PBEsol run on Sr2Ag3ZnAl4 [C222], Li substituting for Ag (4-fold site), 1 in 9 finished: density of states within about 0.4 eV of the Fermi energy = 0.471 states/eV per atom
r2SCAN run on Chevrel-phase Mo₃Se₄, Te atom occupying a Se lattice site (3-fold site), 3.12% Te finished: cell length a = 9.742 Å, unit cell dimension c = 11.33 Å, doped-site bond distance d_avg, averaged over the 3 nearest neighbours = 2.739 Å, relative change in volume per atom = 0.381 %
SG4 run on ScOCl [Pmmn], sheet, 1 layer finished: calculated E_g (direct) = 4.257 eV
r2SCAN run on BaCo2Ga5 [Immm], (100) surface, 10.1 Å film finished: vacuum work function = 3.97 eV
r2SCAN+D3(BJ) run on Zr₃HfSeTe₇ [Pm], neutral Te vacancy (site 2 of 7), 24-atom cell finished: average nearest-neighbor outward relaxation at the defect site = 0.344 Å, max. displacement of host atoms = 0.479 Å
r2SCAN+SOC run on CuAu I, Cd atom occupying an Au lattice site, 1 in 16 finished: substitution energy = 0.12 eV
r2SCAN run on GaFeGe (010) [Fddd], 6.4 Å film finished: surface formation energy = 1.07 J/m2
r2SCAN+SOC run on Al₄GaBa₂Si₃ [P4̄m2], neutral antisite Ba on the Ga sublattice, 40-atom cell, from the pure elements (remark: doubtful: it includes the strain energy of another functional's geometry) finished: formation energy E_f = 3.59 eV
PBEsol run on AlTa₄C₃ MAX phase, Na atom occupying a Ta lattice site (3-fold site), 12.5% Na finished: density of states within about 0.4 eV of the Fermi energy = 0.296 states/eV per atom
mBEEF run on Co3Cu4Al7 [P4/mmm] finished: density of states within about 0.4 eV of the Fermi energy = 0.229 states/eV per atom, spin polarization near the Fermi level = 22.34 %, largest local magnetic moment (spin contribution) = 0.837 Bohr magnetons
r2SCAN run on AlGa₇As₇Sb [R3m], neutral antisite Sb on the Ga sublattice (site 3 of 7), 48-atom cell finished: average nearest-neighbor outward relaxation at the defect site = 0.274 Å, max. displacement of host atoms = 0.307 Å
HSE06 run on Ni₃Pt₂Co₂ (100) [C2/m], 4.0 Å film finished: calculated band gap = 0.00 eV